DFT results

Calculations on triclinic C13H12ClNO2 (P-1) with r2SCAN+rVV10 yield a me* (6° from [100]) of 3.6 m_e and a conduction-band effective mass 9° off the ac-plane normal of 7.7 m_e.
Calculations on RbAuC2 (P4/mmm) with r²SCAN yield an electron mass m* in the basal (ab) plane of 0.93 m_e and a c-axis electron effective mass of 0.22 m_e.